| Compound | Method | Remark | Minimum energy thermochemically required for the reaction at 0 K [eV] |
|---|---|---|---|
| the gas-phase ion-pair formation e⁻ + GeH(OH) → GeH⁺ + OH⁻ + e⁻ | ωB97M-V//ωB97X-D3(BJ) | not checked against measurements | 10.22 |